Simulation summary

We ran CCSD(T)//ωB97X-D3(BJ) on the formation of Al(CH₃)₂ and OH from AlH(CH₃)₂ and a free O atom via gas-phase abstraction and found that its ΔH of reaction at 298 K is -67.2 kJ mol⁻¹. When the gas-phase reaction SiH3Me → SiHMe + H2 is calculated with r2SCAN-D4//PBE0-D3(BJ), the enthalpy change of the reaction at 298 K is 250.7 kJ mol⁻¹. We ran PBE0-D3(BJ)//ωB97X-D3(BJ) on gas-phase ligand exchange between GeCl₄ and Al(C₂H₅)₃ to form GeCl₃CH₂CH₃ and Al(C₂H₅)₂Cl (remark: not checked against measurements) and found that its ΔH of reaction at 298 K is -137.2 kJ mol⁻¹. We ran ωB97M(2)//PBE0-D3(BJ) on the gas-phase reaction Al(CH3CH(CH3)O)Cl2 → Al(CH3CH(CH3)O)Cl + Cl (remark: not checked against measurements) and found that its molar reaction enthalpy at 298 K is 486.1 kJ mol⁻¹. When the gas-phase reaction Al(C2H5)2(CH3) → Al(C2H5)(CH2)(CH3) + CH3 is calculated with ωB97M-V//PBE0-D3(BJ) in PySCF (remark: not checked against measurements), the molar reaction enthalpy at 298 K is 343.7 kJ mol⁻¹. We ran r2SCAN-D4//ωB97X-D3(BJ) on the gas-phase reaction Si(OCH3)3(CH2CH2CH3) + Si(O)(OSiH3)3 → Si(OCH3)3(CHCH2CH3) + Si(OH)(OSiH3)3 (second reactant: a molecular model of a non-bridging oxygen, which is an Si-O radical; surface modeled: silica) (remark: not checked against measurements) and found that its ΔH of reaction at 298 K is -105.5 kJ mol⁻¹. We ran PW6B95-D3(BJ)//ωB97X-D3(BJ) on the gas-phase insertion SiCl(CH3)3 + SiH2 → CH3Si(CH3)2SiH2Cl and found that its ΔH of reaction at 298 K is -206.7 kJ mol⁻¹. We ran ωB97M-V//PBE0-D3(BJ) on the gas-phase reaction Al(CH3CH(CH2)CH3)2(hfac) → Al(CF2C(O)CHC(CF3)O)(CH3CH(CH2)CH3) + CH3CH(CH2F)CH3 (hfac: hexafluoroacetylacetonate) (remark: not checked against measurements) and found that its molar reaction enthalpy at 298 K is 112.1 kJ mol⁻¹. When the gas-phase reaction Al(N(CH3)2)2(EtCp) → AlH(N(CH3)2)(EtCp) + CH3NCH2 is calculated with rev-vdW-DF2//PBE0-D3(BJ) (remark: not checked against measurements), the molar reaction enthalpy at 298 K is 135.1 kJ mol⁻¹. When the gas-phase reaction SiH3(NsBu2) + HF → SiH3F + HNsBu2 is calculated with ωB97M(2)//PBE0-D3(BJ) (remark: not checked against measurements), the enthalpy change of the reaction at 298 K is -85.0 kJ mol⁻¹. We ran ωB97M-V//ωB97X-D3(BJ) on the gas-phase oxidative addition of N₂H₄ to RhCl(PF₃) to form Rh(NH₂)₂Cl(PF₃) (remark: this method missed its lab check on transition metals' reaction enthalpies; the path may end in a higher isomer of the product) and found that its ΔH of reaction at 298 K is -162.2 kJ mol⁻¹, its ΔG_rxn (100 °C, 1 bar) is -92.9 kJ mol⁻¹, its ΔG_rxn (200 °C, 1 bar) is -74.5 kJ mol⁻¹, its ΔG_rxn (300 °C, 1 bar) is -56.5 kJ mol⁻¹ and its ΔG_rxn (400 °C, 1 bar) is -38.8 kJ mol⁻¹. When the gas-phase protolysis Rh(acac)3 + HCl → Rh(acac)2Cl + Hacac (Hacac: acetylacetone (enol), acac: acetylacetonate) is calculated with r2SCAN-D4//ωB97X-D3(BJ) (remark: the same calculation in ωB97M-V missed its lab check on transition metals' reaction enthalpies), the ΔH of reaction at 298 K is 88.2 kJ mol⁻¹. When the gas-phase reaction C6H5NH2 + Si(O)(OSiH3)2 → Si(OH)(OSiH3)2(NHC6H5) (second reactant: a molecular model of a silanone, which is an Si=O; surface modeled: silica) is calculated with PBE0-D3(BJ)//ωB97X-D3(BJ) (remark: not checked against measurements), the ΔH of reaction at 298 K is -266.0 kJ mol⁻¹. When the gas-phase reaction Ru(cymene)(chd) → Ru(chd) + cymene (chd: 1,3-cyclohexadiene, cymene: p-cymene) is calculated with ωB97M-V//PBE0-D3(BJ) (remark: not checked against measurements; unsure, as CCSD(T) disagrees), the molar reaction enthalpy at 298 K is 315.2 kJ mol⁻¹. When the gas-phase reaction Al(N(CH3)2)2(acac) → Al(N(CH3)2)(CH3N)(acac) + CH3 (acac: acetylacetonate) is calculated with r2SCAN-D4//PBE0-D3(BJ) (remark: not checked against measurements), the molar reaction enthalpy at 298 K is 327.4 kJ mol⁻¹. We ran PW6B95-D3(BJ)//ωB97X-D3(BJ) on the gas-phase reaction HfCl₄ + H₂O₂ → Hf(OOH)Cl₃ + HCl (remark: the same calculation in ωB97M-V missed its lab check on transition metals' reaction enthalpies) and found that its ΔH of reaction at 298 K is 3.7 kJ mol⁻¹.